Computed values

crystal, functional, remark, "ΔHTS (298 K, singlet, step 1 of 2, vs. separated reactants) [kJ mol⁻¹]"
protolytic elimination of HI from Ta(NH2)I4 + NH3 to form Ta(NH2)2I3 in the gas phase, CCSD(T)//ωB97X-D3(BJ), "the same calculation in ωB97M-V missed its lab check on activation energies; its basis overbinds saddles with such heavy atoms, so the barrier is probably too low", 9.8